{"compound": "an extra Ni atom in organosilicate glass (SiCOH) with one methyl group to three Si", "system": "charge 0, mean over cells' lowest sites", "method": "r2SCAN meta-GGA", "remark": "not checked against measurements; the glass is a bond-switching model", "solution energy relative to bulk Ni [eV]": 2.94, "incorporation energy relative to an isolated Ni atom [eV]": -1.65}
{"compound": "gas-phase protolysis Ru(acac)2(CO)2 + H2O2 → Ru(acac)(OOH)(CO)2 + Hacac", "system": "Hacac: acetylacetone (enol), acac: acetylacetonate", "method": "PW6B95-D3(BJ)//ωB97X-D3(BJ)", "remark": "the same calculation in ωB97M-V missed its lab check on activation energies; the saddle lies below the separated products; part of the path wasn't followed, so the barrier may be higher", "enthalpy of activation at 298 K (singlet pathway, from separated reactants) [kJ mol⁻¹]": 28.6}
{"compound": "tetragonal (P42/nmc) HfO2 with Ca on 6.25% of the cation sites and W on 6.25% of the cation sites", "system": "stress-free, one quasi-random Hf28Ca2W2O64 cell", "method": "r2SCAN+rVV10", "remark": "not checked against measurements; the tetragonal cell is distorted, and is tetragonal only on average", "pseudocubic lattice parameter, shortest axis [Å]": 5.068, "intermediate pseudocubic lattice constant [Å]": 5.070, "longest pseudocubic lattice parameter [Å]": 5.230}
{"compound": "amorphous In-Ga-Zn oxide (In:Ga:Zn = 3:2:1)", "system": "In atom (bonded to 5 O at 2.00 to 2.24 Å), defect-free, quenched sample 6", "method": "HSE06 on r2SCAN geometries", "remark": "such values missed their lab check, which had only other elements; a learned potential made the glass", "¹¹⁵In C_Q [MHz]": -369}
{"compound": "β-Ga2O3", "space_group": "C2/m", "system": "Al–Li complex (Al_Ga–Li_Ga), charge -1, spin 1/2, on the Ga site with 4 O at a mean 1.84 Å and the Ga site with 6 O at a mean 2.00 Å, about C1 symmetry, nucleus: O with 2 Ga at 2.01 Å and 1 Li at 2.05 Å, with the most spin", "method": "DD-PBE0 on HSE06 geometries", "¹⁷O isotropic hyperfine coupling constant [MHz]": -48.8, "uniaxial hyperfine constant b of the oxygen-17 nucleus (A∥ = a + 2b) [MHz]": -135, "eQV_zz/h at the ¹⁷O nucleus [MHz]": -14.8, "spin density integrated over the atom's Voronoi cell [electrons]": 0.924}
{"compound": "nitrided SiO2 on the 4H-SiC{0001} faces", "system": "interstitial H (charge -1; 1.5 Å into the amorphous SiO2 from the interface at the Si face (0001) of 4H-SiC; nearest its centre are H at 0.0 Å, C at 1.1 Å and H at 1.7 Å) in a stack", "method": "PBEsol on HSE06 geometries", "remark": "atoms' shifts narrowly missed their lab check; one small model of the interface; includes a wider rearrangement of the stack; atoms move off their sites", "initial-state C 1s binding energy shift due to the defect, for a single atom 3.9 Å from the defect centre [eV]": -0.37, "initial-state O 1s binding energy shift due to the defect, for a single atom 3.9 Å from the defect centre [eV]": -0.45}
{"compound": "aqueous oxidation of the Si-H bond of Si(SiH3)F2-H (a cluster model of silicon) by H2O2 with F⁻", "system": "microsolvated by 3 additional waters, 1 M etchant with its components preassociated, oxidation via a stepwise route", "method": "ωB97M-V/SMD//B3LYP-D4", "remark": "this method missed its lab check", "Gibbs free energy of the reactant complex relative to the separated reactants at 25 °C [kJ mol⁻¹]": 14.7, "ΔG‡(TS1) vs. separated reactants (Si–O formation + H transfer, 25 °C) [kJ mol⁻¹]": 24.1, "ΔG(separated reactants → intermediate adduct) at 25 °C [kJ mol⁻¹]": 3.1, "Gibbs energy of the second transition state relative to the separated reactants (Si-F forms, H-O forms, Si-H breaks, O-O breaks and H transfer, 25 °C) [kJ/mol]": 63.4, "Gibbs energy ΔG of the post-reactive complex relative to the reactants at infinite separation (25 °C) [kJ mol⁻¹]": -475.4}
{"compound": "α-Al2O3", "space_group": "R-3c", "system": "vanadium at the Al position, total magnetic moment 0 μB for q = +2 and 1 μB for q = +1", "method": "r2SCAN meta-GGA", "remark": "such values missed their lab check", "photoluminescence linewidth at 0 K for recombination of a conduction-band electron with the defect in charge state +2 [eV]": 0.74}
{"compound": "fluorine-terminated bixbyite-type Y2O3(111) with a F surface density of 3.1 nm⁻²", "system": "reaction Y* + 3 F* + 3 HI(g) → Y vacancy + YI3(g) + 3 HF(g) at a top Y atom (originally bonded to 3 O and 3 F), 1.94 nm^2 surface supercell", "method": "r2SCAN+rVV10", "remark": "this method missed its lab check on which materials etch", "overall reaction energy per removed atom [eV]": 8.99}
{"compound": "hydroxylated bixbyite In2O3(111), with 3.4 bridging OH per nm²", "system": "C atom (in C2H3O2; bonded to 2 O and C) of the adsorbed product of the step OH* + AcOH → OAc* + H2O, coverage 0.56 per nm²", "method": "HSE06 ΔSCF on r2SCAN+rVV10 geometries", "remark": "the product may have lower forms; less sure, as electrons probably drifted into a level that the hole pulls down", "binding energy Eb of the carbon 1s level with respect to the vacuum level of the surface without adsorbates (calibrated to one measured line) [eV]": 293.28}
{"compound": "4H-SiC(000-1), otherwise H-terminated", "system": "reaction GeH4(g) → GeH3* + H* (dissociative adsorption) at two neighbouring top atoms (bare C and bare C), periodic surface cell, 0.98 nm²", "method": "r2SCAN+rVV10", "remark": "its electronic state is in doubt; the saddle covers only part of the step", "net charge of the reacting Ge atom from Bader analysis of the transition state [e]": 1.20, "net charge of the reacting H atom from Bader analysis of the transition state [e]": -0.19}
{"compound": "amorphous In-Ga-Zn oxide (In:Ga:Zn = 1:1:2)", "system": "Ga atom (bonded to 4 O; to 5 O without the defect; 2.81 Å from the defect) at interstitial H (charge -1; as a hydroxyl; nearest metals Zn at 2.5 Å, Ga at 2.5 Å, Zn at 2.6 Å, Ga at 2.7 Å and Zn at 2.8 Å)", "method": "r2SCAN meta-GGA", "remark": "not checked against measurements; a learned potential made the glass; metals trap two of the electrons, and in HSE06 such forms are almost never as stable as charge +1; includes a lasting rearrangement of the glass; without the cell's charged background, about 0.2 eV higher per unit of positive charge; with the core hole its sign may differ", "initial-state gallium 1s core-electron binding energy minus its mean value in the film without defects [eV]": 0.47, "initial-state ΔBE(Ga 1s) vs. the same atom without the defect [eV]": 0.20}
{"compound": "breaking of the Si-N bond by H2F3⁻(aq) in SiN_x modeled as the cluster Si(NHSiH3)(NH2)2-NHSiH3", "system": "associative attack at 1 molar etchant, with 3 more water molecules included explicitly", "method": "PBE0-D3(BJ)/SMD//B3LYP-D4", "remark": "this method missed its lab check", "Gibbs free energy of the reactant complex relative to the separated reactants at 25 °C [kJ mol⁻¹]": -1.2, "relative Gibbs energy of TS1 (Si-F formation, 25 °C, separated reactants taken as zero) [kJ mol⁻¹]": 29.5, "ΔG(INT1, adduct) at 25 °C relative to separated reactants [kJ mol⁻¹]": -33.9, "G(TS2, 2 H transfers) − G(separated reactants) at 25 °C [kJ mol⁻¹]": -23.0, "G_rel of intermediate 2 (adduct, 25 °C, reference: reactants at infinite separation) [kJ mol⁻¹]": -48.8, "Gibbs energy of the third activated complex (Si-F bond forming) minus the summed Gibbs energies of the individual reactants at 25 °C [kJ mol⁻¹]": -2.3}
{"compound": "F diffusion into the Ru(10-10) surface", "system": "fluorine at 1.4 atoms per nm², moving from its lowest energy minimum at depths up to 2.15 Å to its lowest at depths of 2.15 to 4.3 Å", "method": "r2SCAN+rVV10 on rescaled rev-vdW-DF2 geometries", "remark": "not checked against measurements; a host atom moved far off its site", "zero-point-exclusive overall barrier height [eV]": 2.50}
{"compound": "F_O in a-InGaZnO4", "system": "O site, original bond lengths 1.83 Å (Ga), 1.93 Å (Zn), 1.96 Å (Zn)", "method": "HSE06 (relaxed in HSE06)", "remark": "a learned potential made the glass; not checked against measurements; one site in one model; one of its charges may have a lower form; the ion has left its site, so it's more like an interstitial near a neutral vacancy; includes a lasting rearrangement of the glass", "trap depth Ec − Et (+/-) [eV]": -0.98}
{"compound": "Si2Cl6* → 2 SiCl3* on mixed Co/Si-terminated CoSi(100) with 2.6 CH2CHCH2/nm² preadsorbed", "system": "cell cross-section 1.17 nm^2", "method": "optB88-vdW//rev-vdW-DF2", "remark": "the same calculation in rev-vdW-DF2 missed its lab check on clean surfaces' barriers; it may split as it lands", "activation energy (Ea) relative to the adsorbed reactant state [eV]": 1.48}
{"compound": "S substituting for Si, plus added H, near the SiO2/Si(001) interface in structural model 3", "system": "3.7 Å deep in Si, measured from interface 1", "method": "HSE06 hybrid DFT", "remark": "one site in one model; shallow levels aren't counted", "equilibrium charge state for any Fermi level position in the Si gap [e]": 1}
{"compound": "one H atom captured in an O vacancy in a-InSiZnO_x (In:Si:Zn = 3:1:2)", "system": "total charge -1, r(H–Si) = 1.49 Å, r(H–In) = 2.02 Å, r(H···O) = 2.43 Å to the nearest O", "method": "r2SCAN meta-GGA", "remark": "a learned potential made the glass; this method's wavenumbers just missed their lab check", "highest-frequency H vibrational mode (harmonic) [1/cm]": 2176, "net Bader charge of H [e]": -0.72}
{"compound": "an extra Zn atom in amorphous La2Si2O7", "system": "charge +2, mean over cells", "method": "r2SCAN meta-GGA", "remark": "a learned potential made the glass", "Bader charge of Zn at the highest-energy point of the migration path [e]": 1.29, "total magnetic moment at the transition state of migration [Bohr magnetons]": 0.0, "nearest-neighbour distance of Zn at the migration saddle point [Å]": 1.89, "elastic strain energy of the glass network at the migration transition state [eV]": 2.91}
{"compound": "Ir(CF3C(O)CC(CF3)O)(CO)2/Ir(100)", "method": "rev-vdW-DF2", "nearest-neighbor distance from adsorbate Ir to surface Ir [Å]": 2.68, "shortest O-Ir distance (adsorbate O, surface Ir) [Å]": 2.07, "shortest C-Ir distance (adsorbate C, surface Ir) [Å]": 2.05, "r_max(Ir–C), adsorbate-internal bonds [Å]": 2.21, "r_max(C–O), adsorbate-internal bonds [Å]": 1.42, "d_max(C-C) within the adsorbate [Å]": 1.55}
{"compound": "monolayer of MoS2, with one top S in 16 missing", "system": "recoil ejection of Mo from the surface, primary knock-on atom Mo, 1.55 Å deeper than the outermost atom, 6 Mo–S bonds to the slab, directed along the normal toward vacuum, 1.40 nm² cell, 0 K", "method": "RPBE on r2SCAN geometries", "remark": "not checked against measurements", "neutral Mo removal energy at frozen geometry [eV]": 13.12}
{"compound": "reaction Si3H8* → SiH3SiH2* + SiH3* on Si-terminated CoSi2(111) precovered with 3.4 (EtCp) per nm²", "system": "cell cross-section 1.49 nm^2", "method": "RPBE//rev-vdW-DF2", "remark": "the layer has a lower arrangement that the search missed; only an estimate, as no saddle converged", "ETS − E(gas-phase reactant) [eV]": 3.68}
{"compound": "lithium impurity at the CSL Σ5 (310)[001] symmetric tilt boundary in fcc copper", "system": "area per solute atom of 0.81 nm²", "method": "r2SCAN meta-GGA", "remark": "only its sign was checked against measurements", "Rice-Wang ΔW_sep per solute, no solute migration to a better surface site after cleavage (< 0 embrittling) [eV]": -0.18, "ΔW_sep (solute at its as-cleaved surface site) [J/m2]": -0.04}
{"compound": "amorphous In-Ga-Zn oxide (In:Ga:Zn = 3:1:1)", "system": "metal with a share of the trapped electrons at an O vacancy holding one H (charge -1; with two electrons trapped on metals)", "method": "LAK on r2SCAN geometries", "remark": "such values missed their lab check, which had only other elements; a learned potential made the glass; most sites may ionize in a larger cell; some sites include a lasting rearrangement of the glass; most sites are probably less stable than at charge +1", "¹¹⁵In NMR quadrupolar coupling magnitude abs(C_Q), averaged over the 3 sites with 5 In–O bonds each [MHz]": 143}
{"compound": "reaction Ir(Me-amd)(CO)* → Ir(Me-amd)* + CO* on Si-terminated IrSi(011) (axes b < a < c) precovered with 15.3 Si per nm²", "system": "1.57 nm² cell, Me-amd: N,N'-dimethylacetamidinate", "method": "RPBE//rev-vdW-DF2", "remark": "the surface itself rearranges; the layer rearranges into a higher form than its reference, and a lower one may exist; the layer is metastable", "reverse activation barrier from the separately adsorbed products [eV]": 0.80}
{"compound": "solid Sc(C13H28N3)3 (C13H28N3 has SMILES CC(C)N=C([N-]C(C)C)N(C(C)C)C(C)C)", "system": "molecular crystal, space group P21/c, 4 formula units per primitive cell, hypothetical packing copied from the Ce analogue", "method": "rev-vdW-DF2", "ρ_calc [g/cm³]": 1.087, "lattice parameter (unique axis) [Å]": 19.730}
{"compound": "a-SiO2 carrying 1.4 free OH nm⁻²", "system": "reaction Si(tfac)4* + 4 H* (on O) → Si vacancy holding 4 H + Si(tfac)4(g) (tfac = trifluoroacetylacetonate) at a top Si atom (originally bonded to 4 O), 1.45 nm^2 surface supercell", "method": "rev-vdW-DF2//r2SCAN+rVV10", "remark": "not checked against measurements; a state may be metastable; another Si also takes a fifth neighbour, which the equation doesn't show; crowded by its periodic images; one patch of a glass that a learned potential made; the site is in a strained three-membered ring; the surface is metastable, as it has a lower form", "energy required for desorption of the etch product [eV]": 2.25}
{"compound": "Au on W's site in amorphous WSi2", "system": "mean over sites", "method": "r2SCAN meta-GGA", "remark": "a learned potential made the glass", "q_Bader(Au) [e]": -0.97, "atoms-in-molecules (AIM) volume of Au [Å3]": 19.9, "Au magmom [Bohr magnetons]": 0, "nearest-neighbor distance of Au [Å]": 2.48}
{"compound": "a-In-Ga-O (cation ratio In:Ga = 1:2)", "system": "In atom (with a share of the trapped electrons; neighbours O at 2.19, 2.20 and 2.46 Å; nearest metal In at 3.01 Å; 2.85 Å from the defect) at interstitial H (charge -1; as a hydroxyl; nearest metals Ga at 2.5 Å, Ga at 2.6 Å, In at 2.9 Å, In at 3.1 Å and Ga at 3.3 Å)", "method": "HSE06 ΔSCF on r2SCAN geometries", "remark": "not checked against measurements; a learned potential made the glass; it may ionize in a larger cell; metals trap two of the electrons, and in HSE06 such forms are almost never as stable as charge +1; without the cell's charged background, about 0.2 eV higher per unit of positive charge", "indium 3d core-level binding energy minus its mean value in the film without defects [eV]": -0.77}
{"compound": "zinc-blende SiGe", "space_group": "F-43m", "system": "Ag on Si's site, an ordered alloy, charge -1, spin 1, about C3v symmetry, nucleus: Si with 4 Ge at 2.39 to 2.41 Å, 3.9 Å from the atom with the most spin, mean of 6 alike", "method": "HSE06 hybrid DFT", "remark": "the ground state is unsure; the isotropic part lacks core polarization", "²⁹Si principal hyperfine coupling constant (smallest in magnitude) [MHz]": -3.50, "intermediate-magnitude principal value of the ²⁹Si hyperfine tensor [MHz]": -4.14, "²⁹Si A-tensor eigenvalue of greatest magnitude [MHz]": -9.86}
{"compound": "beta-Si3N4", "space_group": "P63/m", "system": "Si on N's site next to Si on N's site, charge -1, spin 1/2, on the N site with 3 Si at a mean 1.73 Å and the N site with 3 Si at a mean 1.73 Å, about C1 symmetry, nucleus: Si with 3 N at 1.73 Å and 1 Si at 2.19 Å, 3.81 Å from the atom with the most spin", "method": "HSE06 hybrid DFT", "remark": "this charge is never the stable one", "spin density integrated over the atom's Voronoi cell [electrons]": 0.013, "local s-channel spin population (PAW-sphere projection) [electrons]": 0.004, "PAW-sphere p spin population of the atom [electrons]": 0.004, "Nd↑ − Nd↓ in the atom's PAW sphere [electrons]": 0.001}
{"compound": "yttrium-doped Hf0.25Zr0.75O2 in the polar Pca2_1 phase, Y on 6.25% of cation sites with compensating V_O on 1.56% of O sites", "system": "zero external stress, single Zr23Hf7Y2O63 SQS cell, lowest-lying free (unconstrained) switching path found, 32-f.u. cell", "method": "DFT-LDA", "remark": "not checked against measurements", "ferroelectric switching energy barrier [meV per formula unit]": 26.4}